PBE+D3(BJ)-ATM predicts that a Vac_Pd^0 center (next to 6 Pd and 6 Pt) in Pd2Pt (P-3m1) (supercell of 24 atoms, under palladium-rich conditions) has a defect formation energy of 1.2 eV.
vdW-DF-C09 predicts that ordered Zr0.5Ti0.5Si2 (P2/c) (remark: doubtful: it includes the strain energy of another functional's geometry) has a formation enthalpy of -0.6 eV/atom.
HSE predicts that Sn substituting for Cd (site 2 of 2) in MgCd2Zn3O6 (Cm) (1 in 6) has a calculated energy separation between the highest filled and lowest empty states of 0.993 eV.
GGA-PBEsol predicts that a (110) film of Si2N2O (about 9 Å thick, with As for the outermost N) has an ionization energy of 5.5 eV.
GGA-PBE gives AlBAs2(11-20) (R3m) (13.0 Å thick film) a mean nearest-neighbor separation of 2.170 Å, a film thickness measured between the outermost atomic centers of 12.14 Å and a shortest nearest-neighbor distance of 2.061 Å.
r2SCAN+rVV10 predicts that PbSnGe2Se4 (Pm) (remark: doubtful: the cell and its end members may not have kept one structure) has an enthalpy of mixing ΔH_mix from the Pmn21 end members SnGeSe2 and PbGeSe2 of -6.481 meV per atom.
GGA-PBE predicts that a Li_Ag center in AgCr2Te4 (I41/amd) (1 in every 4 substituted) has a density of states N(E) averaged over approximately EF ± 0.4 eV of 0.319 states/eV per atom, an electron spin polarization in an energy window around EF of 34.44 %, a cell spin magnetic moment of 22.09 μB and a largest on-site spin moment of 3.425 μB.
GGA-PBEsol predicts that ordered NiGe0.5Si0.5(001) (P21/m) (11.3 Å thick film) has a density of states N(E) averaged over approximately EF ± 0.2 eV of 0.438 states/eV per atom.